Computed values

With LAK on r²SCAN geometries, we obtain for an O atom (bonded to 4 In at 2.13 to 2.27 Å) in amorphous In-Zn oxide (In:Zn = 5:1) (defect-free, quenched sample 1) (remark: such values missed their lab check; a learned potential made the glass) a quadrupole coupling C_Q of ¹⁷O of 4.38 MHz.
With HSE06 on r²SCAN geometries, we obtain for an O atom (bonded to 2 Ga and 1 Zn; 3.76 Å from the defect) at interstitial H (charge -1; as H on metal; nearest metals In at 1.7 Å, Zn at 3.2 Å, Ga at 3.4 Å, Ga at 3.7 Å and Zn at 3.8 Å) in low-density amorphous structure of InGaZnO4 at 4.75 grams per cubic centimetre (remark: such values missed their lab check; a learned potential made the glass; usually not the lowest form at this charge) a quadrupole coupling C_Q of ¹⁷O of -4.50 MHz.
With DFT-r2SCAN, we obtain for an O atom (bonded to 3 In and 1 Ga; 3.79 Å from the defect) at interstitial H (charge -1; as H on metal; nearest metals In at 1.8 Å, In at 1.9 Å, Ga at 2.7 Å, Ga at 3.2 Å and In at 3.4 Å) in amorphous phase of In-Ga-Zn-O with 2:2:1 cation stoichiometry (remark: such values missed their lab check; a learned potential made the glass; usually not the lowest form at this charge) a quadrupole coupling C_Q of ¹⁷O of -3.27 MHz and a field-gradient asymmetry η of 0.81.
Calculations on an O atom (bonded to 2 Ga and 1 Zn; 2.57 Å from the defect) at interstitial H (charge -1; as a hydroxyl; nearest metals Zn at 2.5 Å, In at 2.7 Å, Ga at 2.7 Å, Ga at 2.9 Å and Ga at 3.0 Å) in amorphous phase of In-Ga-Zn-O with 2:1:2 cation stoichiometry with LAK on r²SCAN geometries (remark: such values missed their lab check; a learned potential made the glass; it may ionize in a larger cell; metals trap two of the electrons, and in HSE06 such forms are almost never as stable as charge +1; includes a lasting rearrangement of the glass) yield a quadrupole coupling C_Q of ¹⁷O of 4.51 MHz.
Calculations on an O atom (bonded to 2 Ga and 1 Zn at 1.81 to 1.99 Å) (the higher in coupling of 2 such) in amorphous Ga-Zn-O with Ga:Zn = 1:2 (undefected host, quenched structure no. 1) with HSE06 on r²SCAN geometries (remark: such values missed their lab check; a learned potential made the glass) yield a quadrupole coupling C_Q of ¹⁷O of 5.42 MHz.
With HSE06 on r²SCAN geometries, we obtain for an O atom (of a hydroxyl; neighbours Ga at 1.93 Å (which has 5 O), Zn at 1.93 Å (4 O); H at 0.966 Å; 0.97 Å from the defect) at interstitial H (charge -1; as a hydroxyl; nearest metals Zn at 2.4 Å, Ga at 2.4 Å, Zn at 2.6 Å, Ga at 2.9 Å and Zn at 3.2 Å) in amorphous phase of In-Ga-Zn-O with 1:3:6 cation stoichiometry (remark: such values missed their lab check; a learned potential made the glass; it may ionize in a larger cell; metals trap two of the electrons, and in HSE06 such forms are almost never as stable as charge +1; the sign means little, as η is near 1) a quadrupole coupling C_Q of ¹⁷O of 7.58 MHz and a field-gradient asymmetry η of 0.81.
With DFT-r2SCAN, we obtain for an O atom (bonded to 2 In, 1 Ga and 1 Zn; 2.93 Å from the defect) at an O vacancy holding one H (charge +1; as H on metal; the missing O was bonded to 1 Ga and 3 Zn; nearest metals Zn at 1.7 Å, Zn at 1.9 Å, Zn at 2.1 Å, Ga at 2.7 Å and In at 3.5 Å) in amorphous phase of In-Ga-Zn-O with 1:2:1 cation stoichiometry (remark: such values missed their lab check; a learned potential made the glass) a quadrupole coupling C_Q of ¹⁷O of -2.26 MHz and a field-gradient asymmetry η of 0.61.
With r²SCAN with semicore states, we obtain for an O atom (bonded to 1 In, 1 Ga and 2 Zn at 1.89 to 2.20 Å) in amorphous phase of In-Ga-Zn-O with 2:1:3 cation stoichiometry (undefected host, quenched structure no. 1) (remark: such values missed their lab check; a learned potential made the glass; the sign means little, as η is near 1) a quadrupole coupling C_Q of ¹⁷O of 1.32 MHz.
With LAK on r²SCAN geometries, we obtain for an O atom (bonded to 1 In, 2 Ga and 1 Zn at 1.89 to 2.26 Å) in amorphous In-Ga-Zn oxide (In:Ga:Zn = 1:1:2) (defect-free, quenched sample 2) (remark: such values missed their lab check; a learned potential made the glass) a quadrupole coupling C_Q of ¹⁷O of 2.93 MHz.
Calculations on an O atom (neighbours Ga at 1.84 Å (which has 5 O), Ga at 1.86 Å (4 O), Ga at 2.06 Å (5 O); 2.51 Å from the defect) at interstitial H (charge -1; as H on metal; nearest metals Ga at 1.6 Å, Ga at 2.6 Å, Ga at 3.1 Å, Ga at 3.2 Å and Ga at 3.3 Å) in amorphous In-Ga-O with In:Ga = 1:5 with LAK on r²SCAN geometries (remark: such values missed their lab check; a learned potential made the glass; usually not the lowest form at this charge) yield a quadrupole coupling C_Q of ¹⁷O of 6.26 MHz and a field-gradient asymmetry η of 0.59.
With LAK on r²SCAN geometries, we obtain for an O atom (bonded to 4 In; 3.64 Å from the defect) at an O vacancy (charge +2; the missing O was bonded to 3 In; nearest metals In at 2.4 Å, In at 2.6 Å, In at 2.8 Å, In at 3.8 Å and In at 3.9 Å) in In2O3 in the amorphous phase (remark: such values missed their lab check; a learned potential made the glass) a quadrupole coupling C_Q of ¹⁷O of -2.56 MHz.
Calculations on an O atom (bonded to 3 In at 2.04 to 2.06 Å) in amorphous phase of In-Ga-Zn-O with 10:1:1 cation stoichiometry (undefected host, quenched structure no. 4) with LAK on r²SCAN geometries (remark: such values missed their lab check; a learned potential made the glass) yield a quadrupole coupling C_Q of ¹⁷O of 3.63 MHz.
Calculations on an O atom (bonded to 2 In and 1 Zn; 2.87 Å from the defect) at interstitial H (charge +1; as a hydroxyl; nearest metals Zn at 2.5 Å, Ga at 2.5 Å, In at 2.6 Å, Ga at 2.7 Å and In at 2.8 Å) in amorphous phase of In-Ga-Zn-O with 2:1:1 cation stoichiometry with DFT-r2SCAN (remark: such values missed their lab check; a learned potential made the glass) yield a quadrupole coupling C_Q of ¹⁷O of 5.15 MHz and a field-gradient asymmetry η of 0.62.
With r²SCAN with semicore states, we obtain for an O atom (bonded to 1 In and 2 Ga at 1.89 to 2.05 Å) in amorphous In-Ga oxide (In:Ga = 1:2) (defect-free, quenched sample 2) (remark: such values missed their lab check; a learned potential made the glass) a quadrupole coupling C_Q of ¹⁷O of 4.92 MHz.
With LAK on r²SCAN geometries, we obtain for an O atom (bonded to 1 Ga and 3 Zn at 1.86 to 2.09 Å) in amorphous phase of In-Ga-Zn-O with 1:1:4 cation stoichiometry (undefected host, quenched structure no. 4) (remark: such values missed their lab check; a learned potential made the glass) a quadrupole coupling C_Q of ¹⁷O of -3.08 MHz.
With DFT-r2SCAN, we obtain for an O atom (neighbours Ga at 1.95 Å (which has 4 O), Ga at 1.98 Å (4 O), Zn at 2.00 Å (4 O), In at 2.06 Å (4 O); 2.88 Å from the defect) at an O vacancy holding one H (charge +1; as H on metal; the missing O was bonded to 2 In, 1 Ga and 1 Zn; nearest metals Ga at 1.9 Å, Zn at 2.5 Å, In at 2.7 Å, In at 3.1 Å and In at 3.6 Å) in amorphous In-Ga-Zn oxide (In:Ga:Zn = 3:2:1) (remark: such values missed their lab check; a learned potential made the glass) a quadrupole coupling C_Q of ¹⁷O of 0.93 MHz and a field-gradient asymmetry η of 0.34.
Calculations on an O atom (bonded to 2 In, 1 Ga and 1 Zn; 4.00 Å from the defect) at interstitial H (charge -1; as a hydroxyl; nearest metals In at 2.4 Å, In at 2.5 Å, In at 2.9 Å, Ga at 2.9 Å and Ga at 3.3 Å) in amorphous phase of In-Ga-Zn-O with 3:1:1 cation stoichiometry with HSE06 on r²SCAN geometries (remark: such values missed their lab check; a learned potential made the glass; metals trap two of the electrons, and in HSE06 such forms are almost never as stable as charge +1) yield a quadrupole coupling C_Q of ¹⁷O of 2.53 MHz.
Calculations on an O atom (bonded to 3 Ga; 2.60 Å from the defect) at an O vacancy holding one H (charge -1; as H on metal; the missing O was bonded to 3 Ga; nearest metals Ga at 1.5 Å, Ga at 1.7 Å, Ga at 2.1 Å, Ga at 3.2 Å and Ga at 3.4 Å) in amorphous Ga-Zn-O with Ga:Zn = 5:1 with DFT-r2SCAN (remark: such values missed their lab check; a learned potential made the glass; metals trap two of the electrons, and in HSE06 such forms are almost never as stable as charge +1) yield a quadrupole coupling C_Q of ¹⁷O of 5.69 MHz and a field-gradient asymmetry η of 0.29.
With LAK on r²SCAN geometries, we obtain for an O atom (bonded to 2 Ga and 1 Zn at 1.82 to 2.01 Å) in amorphous phase of In-Ga-Zn-O with 5:1:3 cation stoichiometry (undefected host, quenched structure no. 3) (remark: such values missed their lab check; a learned potential made the glass) a quadrupole coupling C_Q of ¹⁷O of 4.10 MHz.
With DFT-r2SCAN, we obtain for an O atom (bonded to 2 In and 1 Zn; 3.55 Å from the defect) at an O vacancy holding one H (charge -1; as H on metal; the missing O was bonded to 2 In and 2 Zn; nearest metals Zn at 1.8 Å, In at 2.0 Å, In at 2.3 Å, Zn at 2.4 Å and Zn at 3.3 Å) in amorphous In-Zn-O with In:Zn = 1:3 (remark: such values missed their lab check; a learned potential made the glass; it may ionize in a larger cell; metals trap two of the electrons, and in HSE06 such forms are almost never as stable as charge +1) a quadrupole coupling C_Q of ¹⁷O of 4.77 MHz and a field-gradient asymmetry η of 0.70.
With DFT-r2SCAN, we obtain for an O atom (bonded to 2 In and 2 Zn; 3.21 Å from the defect) at interstitial H (charge +1; as a hydroxyl; nearest metals Zn at 2.5 Å, In at 2.7 Å, Ga at 2.8 Å, Ga at 3.0 Å and In at 3.1 Å) in amorphous In-Ga-Zn oxide (In:Ga:Zn = 3:1:2) (remark: such values missed their lab check; a learned potential made the glass; the structure isn't a minimum in HSE06) a quadrupole coupling C_Q of ¹⁷O of 3.64 MHz and a field-gradient asymmetry η of 0.79.
Calculations on an O atom (bonded to 2 In and 1 Ga; 3.91 Å from the defect) at interstitial H (charge -1; as a hydroxyl; nearest metals Ga at 2.3 Å, In at 2.5 Å, In at 2.8 Å, In at 3.1 Å and In at 3.4 Å) in amorphous In-Ga-O with In:Ga = 1:1 with HSE06 on r²SCAN geometries (remark: such values missed their lab check; a learned potential made the glass; metals trap two of the electrons, and in HSE06 such forms are almost never as stable as charge +1; includes a lasting rearrangement of the glass) yield a quadrupole coupling C_Q of ¹⁷O of 3.23 MHz.
Calculations on an O atom (bonded to 3 Ga; 3.54 Å from the defect) (the higher in coupling of 2 such) at interstitial H (charge +1; as a hydroxyl; nearest metals Ga at 2.4 Å, Ga at 2.5 Å, Ga at 2.8 Å, Ga at 3.3 Å and Ga at 3.3 Å) in amorphous Ga2O3 with HSE06 on r²SCAN geometries (remark: such values missed their lab check; a learned potential made the glass; includes a lasting rearrangement of the glass) yield a quadrupole coupling C_Q of ¹⁷O of 6.04 MHz.
With HSE06 on r²SCAN geometries, we obtain for an O atom (bonded to 3 In; 3.35 Å from the defect) at an O vacancy (charge 0; the missing O was bonded to 3 In and 1 Zn; nearest metals In at 1.7 Å, In at 2.1 Å, Zn at 2.3 Å, In at 2.4 Å and Zn at 3.3 Å) in amorphous phase of In-Ga-Zn-O with 4:1:1 cation stoichiometry (remark: such values missed their lab check; a learned potential made the glass; it may ionize in a larger cell) a quadrupole coupling C_Q of ¹⁷O of 6.21 MHz.